Computed values

Task: estimate the PBEsol result for Ni3Sb4 (space group C2/m).
Answer: average distance from Ni to its 8 nearest neighbors 2.665 Å